{"compound": "BeH2 (201) surface", "space_group": "P4_12_12", "method": "DFT-r2SCAN", "surface energy [J/m²]": 0.51}
{"compound": "RbOsO4", "space_group": "I41/a", "method": "DFT-HSE06", "calculated least direct gap [eV]": 1.94, "calculated band gap with spin-orbit coupling [eV]": 1.79}
{"compound": "ScTa2S6", "space_group": "C2/m", "system": "start: r²SCAN", "method": "G0W0@r2SCAN", "lifetime of electrons at 2 eV by G0W0 [fs]": 1.8, "inelastic mean free path of electrons at 2 eV by G0W0 [nm]": 0.4, "lifetime of holes at 2 eV by G0W0 [fs]": 5.7, "inelastic mean free path of holes at 2 eV by G0W0 [nm]": 2.0, "inelastic mean free path of electrons at 5 eV by G0W0 [nm]": 0.5}
{"compound": "Mg2Zn3(Br3)2(OH)8", "space_group": "P-1", "method": "r2SCAN+rVV10", "shear modulus [GPa]": 11, "Young's modulus [GPa]": 30}
{"compound": "CdScTe", "space_group": "P4/nmm", "method": "r2SCAN+rVV10, from the Fermi surface", "mean plasma frequency [eV]": 4.27}
{"compound": "CsAg3S2", "space_group": "P-3m1", "method": "DFT-r2SCAN", "bulk modulus [GPa]": 13}
{"compound": "Al19CrO30", "space_group": "P1", "method": "r2SCAN+U", "shear modulus [GPa]": 162, "Young's modulus [GPa]": 401}
{"compound": "YSiS3", "space_group": "R-3", "method": "r2SCAN with independent particles and HSE06's gap, where absorption reaches 1 per μm", "remark": "by direct transitions alone, 0.07 eV above the indirect gap", "photon energy at which absorption reaches 1 per μm [eV]": 2.34}
{"compound": "Cd2Sn2GeTe3Se2", "space_group": "R3m", "method": "DFT-r2SCAN", "formation energy [eV per atom]": -0.38}
{"compound": "Co2Al5", "space_group": "P6_3/mmc", "method": "DFT-r2SCAN", "resistivity at 300 K of a square wire 8 nm wide in r2SCAN, with any correction for spin-orbit coupling [μΩ cm]": 58.1, "Drude lifetime of the electrons at 300 K in r2SCAN, with any correction for spin-orbit coupling [fs]": 47.8, "phonon-limited resistivity at 77 K by Ziman's formula in r2SCAN, with any correction for spin-orbit coupling [μΩ cm]": 1.81, "plasma energy in r2SCAN, with any correction for spin-orbit coupling [eV]": 2.26, "rise of the phonon-limited resistivity with temperature at 300 K [% per K]": 0.403, "ratio of the highest to the lowest resistivity by direction in r2SCAN, with any correction for spin-orbit coupling": 2.06}
{"compound": "Sc2ZnC2", "space_group": "I4/mmm", "method": "DFT-r2SCAN", "shear modulus [GPa]": 75, "Young's modulus [GPa]": 188}
{"compound": "ordered Ga0.2Al0.8P", "space_group": "Cmc2_1", "method": "r2SCAN+rVV10", "calculated band gap [eV]": 2.10}